Simulation summary

According to ωB97X-D3(BJ), the oxidative addition reaction RhCl3 + H2 → RhH2Cl3 in the gas phase (remark: a ground state's spin is unsure) has a Hirshfeld charge of Rh in the first reactant of 0.47 e.
At the ωB97X-D3(BJ) level, the gas-phase oxidative addition Rh(CH2CHCH2)(CO) + CH3CH2I → Rh(CH2CHCH2)(C2H5)I(CO) shows a Hirshfeld charge of Rh in the first reactant of 0.19 e, a length of the reacting C–I bond in the second reactant of 2.13 Å, a Mayer bond order (MBO) of the reactive C–I bond in the second reactant of 1.03 and a Hirshfeld charge of the reacting C atom in the second reactant of -0.08 e.